Within DFT (r2SCAN), Pd$_{12}$La$_{4}$Ge in Im-3m is found to have a formation energy per atom of -0.86 eV atom⁻¹.
NpBa$_{2}$Cs$_{3}$O$_{6}$ in C2/m was studied in DFT (r2SCAN), where its formation energy per atom equals -2.55 eV atom⁻¹.
Within DFT (r2SCAN), AlZn$_{2}$PdRh$_{2}$Zr$_{3}$ in Amm2 is found to have a formation energy per atom of -0.75 eV atom⁻¹.
Within DFT (r2SCAN), InF$_{2}$ in C2/m is found to have a formation energy per atom of -2.50 eV atom⁻¹.